DFT results

[r2SCAN] NaSrOsTcO6 (P21, no. 4): net magnetic moment = 0.00 μB/atom
[r2SCAN] Na4Cu3MnO10(O2) (Cm, no. 8): net magnetic moment = 0.10 μB/atom
[r2SCAN] rhabdophane-type SmPO4 (remark: 4f moments left out): net magnetic moment = 0.00 μB/atom
[r2SCAN+rVV10] monoclinic CoGeO3: net magnetic moment = 0.00 μB/atom